Cs₆PbS₄ [P6₃mc, No. 186]
functional: r2SCAN+rVV10
average QTAIM atomic volume of Cs: 38.4 Å^3
average QTAIM atomic volume of Pb: 27.9 Å^3
average QTAIM atomic volume of S: 39.6 Å^3

Mg₂Pd₂Al₃ [C2/m, No. 12]
functional: r2SCAN
average QTAIM atomic volume of Mg: 6.5 Å^3
average QTAIM atomic volume of Pd: 34.0 Å^3
average QTAIM atomic volume of Al: 12.9 Å^3